DFT results

| formula | symmetry | method | remark | result |
|---|---|---|---|---|
| F2 Se1 V1 | P-1, No. 2 | r2SCAN+U+rVV10 | - | density 4.30 g/cm3; ΔE vs. competing phases 91 meV/atom; density of states at the Fermi level 0.17 per eV per atom |
| CrTiF8 | P21 | r2SCAN+U+rVV10 | the magnetic order is undecided | maximum on-site magnetic moment 1.55 μ_B; saturation magnetisation μ_0M_s 0.20 T; ferromagnetic stabilization energy relative to the lowest competing magnetic order 0.0 meV per magnetic atom |